First-principles data

- amorphous In-Ga-Zn oxide (In:Ga:Zn = 3:1:1), O atom (bonded to 1 In and 2 Ga; 3.09 Å from the defect) at interstitial H (charge -1; as a hydroxyl; nearest metals Ga at 2.5 Å, In at 2.7 Å, In at 3.0 Å, In at 3.0 Å and In at 3.3 Å): r2SCAN (remark: not checked against measurements; a learned potential made the glass; it may ionize in a larger cell; metals trap two of the electrons, and in HSE06 such forms are almost never as stable as charge +1; includes a lasting rearrangement of the glass; without the cell's charged background, about 0.2 eV higher per unit of positive charge; with the core hole its sign may differ) initial-state oxygen 1s core-electron binding energy minus its mean value in the film without defects 0.21 eV, initial-state chemical shift of the O 1s XPS binding energy from the same atom's defect-free value -0.31 eV
- Ir(CH2CHCH2)2(ads) → Ir(CH2CHCH2)(ads) + CH2CHCH2(ads) on Ir(111): RPBE//rev-vdW-DF2 (remark: the saddle is mainly another motion than the bond's breaking) activation energy from the adsorbed reactant 0.72 eV
- 4H-carborundum (P6_3mc), vacant C site, 4H polytype, charge +1, spin 1/2, on the quasi-cubic site of C, about Cs symmetry, nucleus: Si with 3 C at 1.85 to 1.90 Å, with the most spin: PBEsol on HSE06 geometries Voronoi atomic spin population ρ 0.173 electrons
- one Fe atom on free-standing monolayer h-BN with a 21.8° tilt boundary of pentagons and heptagons, with B-B bonds: RPBE on r2SCAN+rVV10 geometries (remark: not checked against measurements; assumes that the spin changes freely) E_a for penetration of the sheet from above, from the landing site 1.49 eV, penetration barrier from below, relative to the landing site 1.09 eV
- reaction Mo((CH3)3CN)2(N(CH3)2)2* → Mo(CH3C(CH2)(CH3)N)((CH3)3CN)(N(CH3)2)2* + H* on Mo(110) precovered with 4.6 NH per nm², 1.75 nm² cell: harmonic transition-state theory on optB88-vdW//rev-vdW-DF2 (remark: the same calculation in rev-vdW-DF2 missed its lab check on clean surfaces' barriers; may be too fast, as any rise to the separated fragments isn't counted) log10(k_f/s⁻¹) at 200 °C 5.5, log10(k_f/s⁻¹) at 300 °C 6.8, log10(k_f/s⁻¹) at 400 °C 7.7, log10 of the unblocked reaction probability per gas-surface encounter at 300 °C (no blocking by the layer) 0.0
- the reaction CHOH* → CH* + OH* on Ni(111): harmonic transition-state theory on optB88-vdW//rev-vdW-DF2 (remark: the same calculation in rev-vdW-DF2 missed its lab check on barriers) log10(k_f/s⁻¹) at 200 °C 6.5, log10(k_f/s⁻¹) at 300 °C 7.6, log10(k_f/s⁻¹) at 400 °C 8.4, log₁₀(k_−1/s⁻¹), reverse step, per site with θ = 1 for each reacting adsorbate, T = 300 °C 0.6
- amorphous In-Ga-Zn oxide (In:Ga:Zn = 1:1:4), Zn atom (with a share of the trapped electrons; neighbours O at 2.04, 2.07 and 2.11 Å; nearest metal Zn at 2.67 Å; 1.57 Å from the defect) at an O vacancy holding one H (charge -1; as H on metal; the missing O was bonded to 1 Ga and 2 Zn; nearest metals Zn at 1.6 Å, Zn at 1.7 Å, Zn at 2.1 Å, Zn at 2.2 Å and Zn at 3.3 Å): r2SCAN ΔSCF (remark: not checked against measurements; a learned potential made the glass; it may ionize in a larger cell; metals trap two of the electrons, and in HSE06 such forms are almost never as stable as charge +1; includes a lasting rearrangement of the glass; without the cell's charged background, about 0.2 eV higher per unit of positive charge) E_B(Zn 2p) − ⟨E_B(Zn 2p, defect-free film)⟩ -0.01 eV
- a 3-layer stack of MoS2 in AbA BaB AbA stacking, sites lettered from the bottom, anions in capitals: optB86b-vdW (remark: not checked against measurements) atom-averaged electrostatic potential of layer 2 minus that of layer 1 (counting from the bottom) 7.6 mV, atom-averaged electrostatic potential of layer 3 minus that of layer 2 (counting from the bottom) -7.6 mV
- α-AlF3(01-12) + 1 AlF3, reaction Al* + 3 F* + HNMe2(g) → AlF2(NMe2)(g) + HF(g) at the added Al atom (originally bonded to 5 F), 1.92 nm² cell: ωB97M-V//r2SCAN+rVV10 (remark: r2SCAN+rVV10 missed its lab check on which materials etch) net reaction energy per atom removed 4.18 eV
- a-InZnO (In:Zn = 1:5), O atom (bonded to 1 In and 3 Zn; 3.29 Å from the defect) at an O vacancy (charge 0; the missing O was bonded to 4 Zn; nearest metals Zn at 1.5 Å, Zn at 1.8 Å, Zn at 2.0 Å, Zn at 2.4 Å and Zn at 3.2 Å): HSE06 on r2SCAN geometries (remark: such values missed their lab check; a learned potential made the glass) ¹⁷O quadrupolar coupling constant C_Q -3.01 MHz
- initially bare CoSi2(111), ending in a Si-Co-Si trilayer, after adsorbing 16.4 F per nm², 1.10 nm² cell: r2SCAN+rVV10 (remark: a rebuilt layer, which a real surface needn't reach; r2SCAN+rVV10's magnetism here may be an artefact) mean q_Bader(Si) before modification, lifted surface Si bonded to 3 added F atoms 0.41 e, ⟨q_Bader⟩ after modification, lifted surface Si bonded to 3 added F 2.55 e, d_avg of uncleaved silicon–cobalt back bonds before the surface is modified (surface Si subsequently raised and coordinated by 3 added F) 2.265 angstrom, average length of the remaining back bonds to Co on the modified surface, for lifted surface Si binding 3 added F 2.258 angstrom
- amorphous In-Ga oxide (In:Ga = 1:1), O atom (bonded to 1 In and 2 Ga at 1.82 to 2.28 Å), defect-free, quenched sample 4: r2SCAN with semicore states (remark: such values missed their lab check; a learned potential made the glass) ¹⁷O quadrupolar coupling constant C_Q 5.89 MHz